Computed values

## reaction Ti(CH2)* → Ti* + CH2* on Si-terminated C54-TiSi2(111)
rev-vdW-DF2 results
remark: the saddle has no imaginary mode on a rigid slab
length of the breaking Ti-C bond in the transition state: 3.77 Å
net Bader charge of the adsorbate at the transition state: -0.14 e
E_ZPE(TS) − E_ZPE(IS): 0.01 eV

## reaction Ti(Cp)* + H* → Ti* + CpH* on Al-terminated Al3Ti(110)
rev-vdW-DF2 results
remark: the saddle is only one stage's, and another may be higher; DFT didn't follow the whole path
length of the breaking Ti-C bond in the transition state: 3.92 Å
carbon-hydrogen distance in the activated complex (bond being formed): 1.11 Å
TS imaginary mode frequency with a frozen slab (absolute value): 10 cm⁻¹
net Bader charge of the adsorbate at the transition state: -0.81 e
E_ZPE(TS) − E_ZPE(IS): 0.05 eV

## the reaction Ti(CH2)(CH3)* → Ti(CH3)* + CH2* on Si-terminated TiSi(210) (axes b < c < a)
rev-vdW-DF2 results
length of the breaking Ti-C bond in the transition state: 3.21 Å
TS imaginary mode frequency with a frozen slab (absolute value): 140 cm⁻¹
net Bader charge of the adsorbate at the transition state: -0.78 e
E_ZPE(TS) − E_ZPE(IS): -0.02 eV